- Cd3SSe2 in No. 164, antimony substitutional on sulfur, 1 in every 4 substituted: MS2 (remark: doubtful: the average over energy may be far from the value at the Fermi level itself, and can even change the other way) near-Fermi-level density of states (DOS, window half-width ≈ 0.4 eV) 0.248 states/eV per atom